β-phase Si3N4 (0001) surface with areal densities of 6.0 NH2/nm² and 6.0 NH/nm², band of the scissor of NH2 bonded to Si (mixed with the scissor of NH2 bonded to Hf; one mode per cell) at the reacting site before the step N-Hf(NH2)(NMe2)2* + NH3 → N-Hf(NH2)2(NMe2)* + HNMe2 (earlier: Hf(NMe2)4 binds at N-H and loses NMe2 as HNMe2, then NH3 replaces the grafted group's NMe2 with NH2, releasing HNMe2), cell covering 1.5 square nanometres by r2SCAN+rVV10 -> relative contribution of the named vibration to the band 54 %
amorphous SiO2 surface model (OH coverage = 4.1 nm⁻²), band of the bend of CH bonded to two C and Hf (mixed with the C-C stretch of CH bonded to two C and Hf; the 4th highest in wavenumber of 6 such; 2 modes per cell) at the reacting site after the step O-H* + (O)2Hf(C5H5)(NMe2)* → (O)3Hf(C5H5)* + HNMe2 (earlier: HfCp(NMe2)3 binds at O-H and loses NMe2 as HNMe2, then the grafted group loses NMe2 as HNMe2 to another O-H), cell covering 1.5 square nanometres by r2SCAN+rVV10 (remark: one small patch, and a learned potential made the glass; the product may have lower forms) -> relative contribution of the named vibration to the band 58 %